HSE06 hybrid DFT gives ordered Mg0.5Zn0.5S0.75Se0.25 (P3m1, no. 156) ((0001)-plane biaxial strain: -1.6%) a theoretical band gap of 3.04 eV.